Calculations on an In atom (bonded to 5 O at 2.07 to 2.37 Å) in amorphous oxide of In and Zn in the atomic ratio 5:1 (melt-quench model no. 4, without defects) with r2SCAN (remark: such values missed their lab check, which had only other elements; a learned potential made the glass) yield a ¹¹⁵In nuclear quadrupole coupling constant (C_Q) of -191 MHz and an asymmetry parameter η of the electric field gradient tensor of 0.77.

With LAK on r²SCAN geometries, we obtain for an In atom (with a share of the trapped electrons; neighbours O at 2.09, 2.16, 2.31 and 2.54 Å; nearest metal In at 2.83 Å; 4.63 Å from the defect) at interstitial H (charge -1; as a hydroxyl; nearest metals In at 2.6 Å, Ga at 2.6 Å, In at 2.7 Å, Ga at 2.8 Å and In at 2.8 Å) in amorphous In-Ga-Zn-O (In:Ga:Zn = 2:3:1) (remark: such values missed their lab check, which had only other elements; a learned potential made the glass; metals trap two of the electrons, and in HSE06 such forms are almost never as stable as charge +1; includes a lasting rearrangement of the glass) a ¹¹⁵In nuclear quadrupole coupling constant (C_Q) of 283 MHz and an asymmetry parameter η of the electric field gradient tensor of 0.72.